Calculations on Zr on Al's site next to a vacancy of N in wurtzite AlN (P63mc) (charge -1, spin 1/2, about Cs symmetry, nucleus: Al with 3 N at 1.92 to 1.95 Å, 2.85 Å from the atom with the most spin, mean of 2 alike) with DD-PBE0 on HSE06 geometries yield a quadrupole coupling eQVzz/h of ²⁷Al of -4.82 MHz and a net spin on the atom (in its Voronoi cell) of 0.143 electrons. Calculations on carbon at the oxygen position neighboring gallium at the aluminum position (C_O–Ga_Al) in alpha-Al2O3 (charge +3, spin 1/2, about C1 symmetry, nucleus: Al with 5 O at 1.76 to 2.08 Å and 1 C at 2.16 Å, 2.16 Å from the atom with the most spin) with r2SCAN on HSE06 geometries yield a quadrupole coupling eQVzz/h of ²⁷Al of 5.69 MHz and a net spin on the atom (in its Voronoi cell) of 0.035 electrons.